| Compound | System | Theory | Remark | Total ionization cross section at an incident electron energy of 10 eV [Å²] | Total ionization cross section at an incident electron energy of 12 eV [Å²] | Total ionization cross section at an incident electron energy of 15 eV [Å²] | Total ionization cross section at an incident electron energy of 20 eV [Å²] | Total ionization cross section at an incident electron energy of 30 eV [Å²] | Total ionization cross section at an incident electron energy of 50 eV [Å²] |
|---|---|---|---|---|---|---|---|---|---|
| gaseous PtMe3(NH2) | name: amidotrimethylplatinum | binary-encounter-Bethe (BEB) theory on Hartree-Fock orbitals with an ωB97M-V threshold | not checked against measurements | 0.302 | 0.882 | 2.49 | 6.37 | 11.9 | 16.6 |
| gaseous BMe2(CH2SiMe3) | name: dimethyl(trimethylsilylmethyl)borane | binary-encounter-Bethe (BEB) theory on Hartree-Fock orbitals with an ωB97M-V threshold | not checked against measurements | 0.0159 | 0.404 | 2.12 | 7.43 | 15.0 | 21.1 |